Q: What does optB88-vdW on rev-vdW-DF2 geometries give for an ordered monolayer of the carboxylic acid C7H6O2 (R-COOH → RCOO* + ½ H2, R = phenyl) on bare CoSi2(111), ending in a Si-Co-Si trilayer (4.1 molecules/nm², 2 per cell) (remark: this kind of calculation missed its lab check; such changes were mostly too negative; noisy by about 0.05 eV)?
A: The work function change upon coating is -2.51 eV.

Q: What does LAK + Landauer transport give for a symmetric Σ5 [001] tilt grain boundary on the (210) plane of CsCl-type RuAl containing P in place of Al (2.51 at/nm² of solute) (remark: the same calculation in r2SCAN missed its lab check on pure metals' clean boundaries; may not be converged)?
A: The solute contribution to the specific grain boundary resistance is 0.53 fΩ m², the areal resistance is 2.48 fΩ m², the average reflection probability R is 76.7 % and the areal Landauer conductance is 0.3096 ×10¹⁵ S/m².

Task: estimate the LAK on r²SCAN geometries result for an O atom (bonded to 2 Ga and 1 Zn at 1.82 to 1.92 Å) in a-GaZnO (Ga:Zn = 1:1) (pristine structure from quench run 3) (remark: such values missed their lab check; a learned potential made the glass).
Answer: C_Q(¹⁷O) 5.13 MHz

Q: What does HSE06 give for a Ta–N defect pair (Ta_{Hf}–N_{O}) in monoclinic HfO2 (space group P2_1/c, No. 14) (charge +1, spin 1/2, on the O site with 3 Hf at a mean 2.08 Å, about C1 symmetry, nucleus: N with 1 Ta at 2.02 Å and 2 Hf at 2.16 to 2.22 Å, part of the defect and with the most spin) (remark: this charge is never the stable one)?
A: The a_iso(¹⁴N) is 19.0 MHz, the ¹⁴N anisotropic hyperfine constant b (A∥ = a + 2b) is 36.3 MHz, the C_Q(¹⁴N) is 6.21 MHz, the asymmetry parameter η is 0.15, the Voronoi spin population of the atom is 0.835 electrons and the s-orbital spin population in the atom's PAW sphere is 0.017 electrons.

Q: What does transition-state theory on RPBE with r²SCAN+rVV10's prefactor give for an individual C atom on the (100) surface of Au (remark: the same calculation in r2SCAN+rVV10 missed its lab check on barriers)?
A: The single-path hopping rate in the most favourable direction at 25 °C is 86000 s⁻¹, the single-path hopping rate in the most favourable direction at 100 °C is 3.1e+06 s⁻¹, the single-path hopping rate in the most favourable direction at 250 °C is 1.8e+08 s⁻¹ and the single-path hopping rate in the most favourable direction at 400 °C is 1.8e+09 s⁻¹.

Task: estimate the r²SCAN+rVV10 result for a metal-ferroelectric-metal stack of (001)-oriented Pca2_1 Hf0.5Zr0.5O2 and Si-terminated CoSi2(001) at zero bias (8 cation planes thick, ordered alloy, fluorite-type CoSi2 strained to fit the film, abrupt single-domain model, polarization counted from cubic fluorite, with 1/2 O added for each outermost cation at its top interface, polarized away from the top interface, planes counted from the interface that the polarization points away from) (remark: not checked against measurements; the electrode is strained by up to 5.1%).
Answer: DOS at the Fermi level in cation layer 7 0.0079 per eV per cation and DOS at the Fermi level in cation layer 8 0.22 per eV per cation

Task: estimate the PBEsol on HSE06 geometries result for a H–Zn defect pair (H_{i}–Zn_{Al}) in corundum (Al2O3) (charge +2, spin 1, about C1 symmetry, nucleus: Al with 6 O at 1.83 to 2.02 Å, 2.0 Å from the atom with the most spin) (remark: the isotropic part lacks core polarization).
Answer: isotropic component of the aluminum-27 hyperfine interaction -11.1 MHz and b(²⁷Al) = (A_∥ − A_iso)/2 -0.32 MHz

Q: What does B2GP-PLYP-D3(BJ)//ωB97X-D3(BJ) give for the gas-phase dissociative ionization e⁻ + Mg(NMe2)(OH) → Mg(OH) + NMe2⁺ (rearranged) + 2 e⁻ (remark: not checked against measurements)?
A: The thermochemical threshold E_th(0 K) is 8.57 eV.